Q: What does HSE06 hybrid DFT give for RhSb2 (P21/c) (remark: doubtful: the gap is so narrow that the bands may be crossed or inverted)?
A: The calculated band gap is 0.1 eV.

Task: estimate the DFT (PBEsol) result for Nb5V (C2/m).
Answer: volume 17 Å³/atom

Q: What does r2SCAN meta-GGA give for a neutral oxygen-site vacancy (next to 1 Mo and 1 Nb) in VNbMo2O10 (No. 99) (calculated in a cell of 28 atoms)?
A: The mean outward shift of the defect site's first shell of neighbours is -0.052 Å and the largest shift of a host atom is 0.795 Å.

Q: What does SG4 give for a neutral arsenic-on-copper antisite defect in CuIn3As2Se2 (No. 115) (calculated in a cell of 32 atoms)?
A: The calculated gap between filled and empty levels is 0.000 eV.